formula & symmetry & system & theory & remark & result \\
\hline
zinc-blende GaAs & F-43m & Cu on Ga's site next to N on As's site, in its lowest form at each charge & r²SCAN & the spin is unsure & relaxation volume (charge 0) -34.0 Å³; slope of the formation energy with tensile biaxial strain in the (001) plane (charge 0) 176 meV/%; slope of the formation energy with tensile strain under uniaxial stress along [110] (charge 0, minimum over orientations) 58 meV/%; slope of the formation energy with tensile strain under uniaxial stress along [110] (charge 0, maximum over orientations) 115 meV/% \\
h-BN-like ZnO with 8.33% Ca substitution on the cation sublattice, layers constrained to be planar & - & epitaxial constraint: wurtzite-phase (0001), biaxial strain +2%, single quasirandom configuration, Zn44Ca4O48 & GGA-PBEsol & not checked against measurements & energy relative to the wurtzite film 135.1 meV per formula unit \\
gas-phase dissociative electron attachment e⁻ + BBr3(NHMe2) → BBr2(NHMe2) + Br⁻ & - & - & PBE0-D3(BJ)//ωB97X-D3(BJ) & not checked against measurements & thermochemical threshold energy at 0 K 0.79 eV \\
Ge(100)-(2×1):H (one H on each dimer atom) with 3.1 H per nm² replaced by F & - & 1.28 nm² supercell & r2SCAN+rVV10 & this method missed its lab check on level shifts & highest occupied level of the slab's upper half (relative to vacuum) -6.07 eV; lowest unoccupied level of the slab's upper half (relative to vacuum) -4.67 eV \\
gaseous InMe2(nBu) & - & name: butyldimethylindium & binary-encounter-Bethe (BEB) theory on G0W0 levels//ωB97X-D3(BJ) & not checked against measurements & total electron-impact ionization cross section at 10 eV 0.357 Å²; total electron-impact ionization cross section at 12 eV 1.09 Å²; total electron-impact ionization cross section at 15 eV 3.64 Å²; total electron-impact ionization cross section at 20 eV 8.94 Å²; total electron-impact ionization cross section at 30 eV 16.4 Å²; total electron-impact ionization cross section at 50 eV 22.3 Å² \\
Ta & Im-3m & randomly placed Nb atoms on Ta sites, 12.0 per 100 lattice sites & r2SCAN on PBEsol geometries & - & rough share of the projected density of states at the Fermi level (on Ta) 89 %; rough share of the projected density of states at the Fermi level (on Nb) 11 % \\
AuAl2 (purple plague) & Fm-3m & cobalt substitutional on gold & r²SCAN & not checked against measurements & solution energy (against bulk Co and bulk Au) 0.64 eV \\
Zr diffusion along the Cu(111)/β-Si3N4(0001) coincidence interface & - & 9:1 surface unit cells, twist angle 0°, in-plane strain in Si3N4 of -0.3% and -0.3% & RPBE & the same calculation in r2SCAN missed its lab check; an idealized interface & energy of the substitutional Zr above the most stable state of Zr there 0.17 eV; energy of the Zr interstitial or interstitialcy above the most stable state of Zr there 0.35 eV \\
α-cristobalite SiO2(101) with 4.9 single silanols per nm² & - & band of the Mo-Cl stretch of Cl bonded to Mo (mixed with the Mo-S stretch of SH bonded to Mo; one mode per cell) at the reacting site after the step O-MoOCl3* + H2S → O-MoOCl2(SH)* + HCl (earlier: MoOCl4 binds at O-H and loses Cl as HCl), 1.6 nm² cell & GGA-PBEsol & not checked against measurements; the product may have lower forms; less sure, as it couples to atoms that were held & infrared intensity (per cell, field normal to the surface) 0.4 km/mol \\
fluorinated bixbyite In2O3(111), F areal density 3.4 × 10¹⁴ cm⁻² & - & ligand transfer F* + HBr → Br* + HF, which hands Br to a top In atom (originally bonded to 3 O and 3 F), 1.78 nm² supercell & transition-state theory on RPBE//r2SCAN+rVV10 & r2SCAN+rVV10 missed its lab check on barriers; a barrierless path may exist & log10 of the rate of crossing the barrier in s⁻¹ (from the gas at 1 Torr, per free site, 150 °C) -6.6; log10 of the rate of crossing the barrier in s⁻¹ (from the gas at 1 Torr, per free site, 250 °C) -4.9; log10 of the rate of crossing the barrier in s⁻¹ (from the gas at 1 Torr, per free site, 350 °C) -3.7 \\
amorphous In-Zn oxide (In:Zn = 1:2) & - & In atom (bonded to 6 O; 3.39 Å from the defect) at an O vacancy (charge 0; the missing O was bonded to 2 In and 2 Zn; nearest metals In at 1.8 Å, Zn at 1.8 Å, Zn at 2.5 Å, In at 2.7 Å and Zn at 3.1 Å) & r²SCAN & not checked against measurements; a learned potential made the glass; with the core hole its sign may differ & initial-state In 1s binding-energy shift (relative to its element's mean in the defect-free film) -0.42 eV; initial-state In 1s binding-energy shift (relative to the same atom without the defect) -0.15 eV \\
the reaction NH3* + O* → NH2* + OH* on Si-terminated Mo5Si3(110) & - & - & harmonic transition-state theory on optB88-vdW//rev-vdW-DF2 & the same calculation in rev-vdW-DF2 missed its lab check on barriers; the barrier may be too low, as DFT didn't follow the whole path & log10 of the forward rate constant in s⁻¹ (200 °C, per site at unit coverages) 3.3; log10 of the forward rate constant in s⁻¹ (300 °C, per site at unit coverages) 4.8; log10 of the forward rate constant in s⁻¹ (400 °C, per site at unit coverages) 5.8; log10 of the backward rate constant in s⁻¹ (300 °C, per site at unit coverages) 4.2 \\